DFT results

Q: What does B3LYP-D4/C-PCM give for the third transition state in the aqueous cleavage of the Si-O bond of Si(OH)3-OSi(OH)F2 (a cluster model of SiO2) by HF with H3O⁺ (3 further explicit waters, etchant at 1 mol/L, its parts already together, associative path; at this point: Si-O breaks and H transfer)?
A: The Si-O distance (bond to the leaving group) is 2.220 Å and the magnitude of the imaginary frequency is 116 cm-1.

Q: What does r²SCAN ΔSCF on r²SCAN+rVV10 geometries give for a C atom (in a molecule with no bond to the surface; bonded to 2 H and 2 C; one of 2 alike) of intact adsorbed BuSH on (101)-oriented α-cristobalite SiO2 with a single-silanol surface concentration of 4.9 × 10¹⁴ cm⁻² (coverage 0.61 per nm²) (remark: not checked against measurements)?
A: The core-level C 1s binding-energy shift (relative to C bonded to 2 H and 2 C in gaseous BuSH, 1.52 and 1.53 Å from its heavy neighbours) is -0.46 eV, the initial-state part of the C 1s shift (relative to C bonded to 2 H and 2 C in gaseous BuSH, 1.52 and 1.53 Å from its heavy neighbours) is 0.18 eV and the final-state (screening) part of the C 1s shift (relative to C bonded to 2 H and 2 C in gaseous BuSH, 1.52 and 1.53 Å from its heavy neighbours) is -0.64 eV.

Q: What does PBEsol give for the Ta adatom on Si/Ta-terminated CuAl2-type Ta2Si(101) (ideal cut, lowest-energy termination) (remark: not checked against measurements; its lowest form is Ta on Si's site plus Si adatom; this ideal face wouldn't be stable in equilibrium)?
A: The effective formation energy (against the bulk, stoichiometric crystal at 300 °C) is 0.26 eV.

Q: What does PBEsol on r²SCAN+rVV10 geometries give for a short-circuited RhAl(110)/Hf0.5Zr0.5O2(001)/RhAl(110) capacitor with a ferroelectric Pca2_1 film (8 cation planes thick, ordered alloy, CsCl-type RhAl strained to fit the film, abrupt single-domain model, polarization counted from cubic fluorite) (remark: not checked against measurements)?
A: The out-of-plane electric field in the film (negative if it opposes the polarization) is 2.1 MV/cm.

Task: estimate the rev-vdW-DF2 result for NH* dissociation to H* and N* on the Mo(110) surface.
Answer: N-H distance in the transition state (breaking bond) 1.30 Å, magnitude of the transition state's imaginary frequency (rigid slab) 1258 cm-1, net Bader charge on the adsorbate in the transition state -1.14 e and zero-point correction to the forward barrier -0.19 eV

Q: What does transition-state theory on CCSD(T)//PBE0-D3(BJ) give for the gas-phase reaction SnMe3(NEtMe) → SnHMe3 + MeN=CHMe (remark: not checked against measurements)?
A: The log10 of the high-pressure rate constant in s⁻¹ (200 °C) is -14.4, the log10 of the high-pressure rate constant in s⁻¹ (300 °C) is -9.5 and the log10 of the high-pressure rate constant in s⁻¹ (400 °C) is -6.1.

Task: estimate the LAK on r²SCAN geometries result for a Ga atom (bonded to 4 O; 3.77 Å from the defect) at interstitial H (charge -1; as H on metal; nearest metals Ga at 1.6 Å, Ga at 2.5 Å, In at 2.7 Å, Ga at 3.2 Å and Ga at 3.8 Å) in a-InGaZnO4 (low density, 5.24 g/cc) (remark: such values missed their lab check; a learned potential made the glass; usually not the lowest form at this charge).
Answer: quadrupole coupling C_Q of ⁷¹Ga 14.1 MHz

Q: What does optB88-vdW//rev-vdW-DF2 give for the reaction NH* + O* → OH* + N* on Si-terminated CoSi2(111) precovered with 5.4 SiCl per nm² (1.12 nm² cell) (remark: the same calculation in rev-vdW-DF2 missed its lab check on clean surfaces' barriers; a lower minimum lies just before the saddle; only an estimate, as no saddle converged; the top lies below the separated reactants or products)?
A: The activation barrier from the separately adsorbed reactants is 0.32 eV.